With transition-state theory on r²SCAN+rVV10, we obtain for the reaction O-H* + Al(iBu)3 → O-Al(iBu)2* + isobutane (Al(iBu)3 = triisobutylaluminium) on methylated amorphous SiO2 with 2.8 Si-CH3/nm² and 1.4 OH/nm² (model of SiOCH) (1.45 nm² cell, gas at 10 Pa) (remark: not checked against measurements; one patch of a glass that a learned potential made; the slab may have a lower form) a Arrhenius activation energy of desorption of the gaseous product (250 °C) of 0.28 eV, a log10 of the prefactor of desorption of the gaseous product in s⁻¹ (250 °C) of 15.5 and a log10 of the rate constant of desorption of the gaseous product in s⁻¹ (250 °C) of 12.8.

With transition-state theory on ωB97M-V//r²SCAN+rVV10, we obtain for the reaction O-H* + SiHCl3 → O-SiHCl2* + HCl on amorphous Al2O3 with 7.2×10¹⁴ OH/cm² (1.11 nm² cell, gas at 10 Pa) (remark: not checked against measurements; one patch of a glass that a learned potential made; other bonds change too; the slab has a lower form) a Arrhenius activation energy of desorption of the gaseous product (250 °C) of 0.36 eV and a log10 of the rate constant of desorption of the gaseous product in s⁻¹ (250 °C) of 11.3.

With transition-state theory on r²SCAN+rVV10, we obtain for the reaction O-H* + Zr(NMe2)4 → O-Zr(NMe2)3* + HNMe2 (Zr(NMe2)4 = tetrakis(dimethylamido)zirconium) on amorphous HfO2 with 6.7×10¹⁴ OH/cm² (1.19 nm² cell, gas at 10 Pa) (remark: not checked against measurements; an upper limit; one patch of a glass that a learned potential made; with estimated vibrations) a Arrhenius activation energy of desorption of the gaseous product (250 °C) of 0.92 eV, a log10 of the prefactor of desorption of the gaseous product in s⁻¹ (250 °C) of 19.2 and a log10 of the rate constant of desorption of the gaseous product in s⁻¹ (250 °C) of 10.4.

Calculations on the reaction NH2* + triazole → C2H2N3* + NH3 (triazole = 1,2,4-triazole) on a-Si3N4 with an areal density of 4.3 per nm² for NH2 and 4.3 per nm² for NH (1.16 nm² cell, gas at 10 Pa) with transition-state theory on optB88-vdW//r²SCAN+rVV10 (remark: not checked against measurements; its edge-sharing tetrahedra may be unusually reactive; one patch of a glass that a learned potential made; the slab has a lower form) yield a Arrhenius activation energy of desorption of the gaseous product (250 °C) of 0.36 eV and a log10 of the rate constant of desorption of the gaseous product in s⁻¹ (250 °C) of 11.3.